First-principles data

formula	symmetry	case	theory	remark	result
PtVSi	P63/mmc	-1.5% biaxial strain in the (0001) plane	rSCAN	-	mean density of states in a window of roughly ±0.2 eV centred on E<sub>F</sub> 0.616 states/eV per atom; spin polarisation near the Fermi level 40.71 %; largest atomic spin magnetic moment 1.981 Bohr magnetons
Zr4CN3	Cmmm	-	DFT (PBE)	-	lattice parameter along the a axis 6.545 Å; unit-cell parameter b 9.249 Å; unit-cell parameter c 3.272 Å; mass density 7.025 g/cm³; mean NN distance 2.304 Å; shortest N nearest-neighbour distance 2.312 Å
ZrSSe	-	sheet, +1% biaxial strain in its plane	DFT (PBE)	-	theoretical direct gap E<sub>g</sub>,dir 1.266 eV
ScYTa<sub>2</sub>O<sub>8</sub>	#5	-	revPBE	doubtful	average electron effective mass 1.41 m_e